DFT results

* NiAl6TiO12 (#146): r²SCAN average volume per atom 8.9 Å³/atom
* TiRe4Si (Cmmm): r²SCAN bulk modulus K 312 GPa
* Bi2AuTe5 (R-3m): r²SCAN+rVV10 average volume per atom 30.6 Å³/atom
* KPb2BiSe2S2 (#166): r²SCAN net magnetic moment μ 0.00 Bohr magnetons per atom
* Mg31TiIrV15O72 (#143): HSE calculated fundamental gap including spin–orbit effects 1.84 eV
* TiO(SO4) (#62): HSE calculated energy band gap 5.00 eV
* Li2Ba2AgAsTe2 (#186): r²SCAN+rVV10 net magnetic moment μ 0.00 Bohr magnetons per atom
* Cs2MgAuAs (Cmcm): HSE calculated direct band gap 0.33 eV, calculated fundamental gap including spin–orbit effects 0.37 eV
* Li3Ca2PN4 (P21/m): r²SCAN ΔEf -1.05 eV per atom
* CsLaThTiO6 (#129): r²SCAN net magnetic moment μ 0.00 Bohr magnetons per atom
* Sc2Hf2ZrSi3 (#63): r²SCAN mean E_vac for a set of vacancies 2.55 eV
* La4Sc4PS10Cl (#1): r²SCAN net magnetic moment μ 0.00 Bohr magnetons per atom
* Ca3Cu12BeO16 (#42): HSE ΔEf -1.16 eV per atom
* Hf2ZnBi2 (#139): r²SCAN+rVV10 density 11.64 g/cm^3, cohesive energy per atom 4.17 eV per atom, electronic DOS g(EF) 0.564 per eV per atom
* In2SeS2 (#166): HSE06 with spin-orbit coupling calculated energy band gap 1.04 eV
* SrNdAlGeO6 (R3): r²SCAN density 6.56 g/cm^3, energy above the lowest-energy combination of other phases 34 meV atom⁻¹